DFT results

Compound & Case & Method & Remark & Shortest pseudocubic lattice parameter [Å] & Intermediate pseudocubic lattice parameter [Å] & Longest cell edge in the pseudocubic setting [Å] \\
\hline
Sc-doped polar orthorhombic HfO$_{2}$ (Pca2₁) with Sc on 6.25% of cation sites and charge-compensating vacancies on 1.56% of O sites & in-plane lattice fixed to the polar phase's (001) plane at +3% biaxial strain, most stable orientation of this phase, one Hf$_{30}$Sc$_{2}$O$_{63}$ special quasirandom structure & r²SCAN+rVV10 & not checked against measurements & 4.932 & 5.169 & 5.381 \\